Formula & Symmetry & System & Theory & Remark & Indium-115 isotropic HFC constant [MHz] & ¹¹⁵In anisotropic HF coupling A$_{aniso}$ (A∥ = A$_{iso}$ + 2A_aniso) [MHz] \\
\hline
bixbyite In2O3 & Ia-3 & F on O's site next to Zn on In's site, charge +1, spin 1/2, on the In site with 6 O at a mean 2.19 Å, about C1 symmetry, nucleus: In with 6 O at 2.12 to 2.39 Å, 4.78 Å from the atom with the most spin & PBEsol on HSE06 geometries & the isotropic part lacks core polarization & -92.8 & 1.72 \\